First-principles data

HfAu [P4/nmm]
functional: r²SCAN, corrected for spin-orbit coupling
formation energy: -0.61 eV per atom

cotunnite-type lead bromide
functional: MS2
formation energy: -0.87 eV per atom
expt.: formation enthalpy = -277.4 kJ/mol (298 K)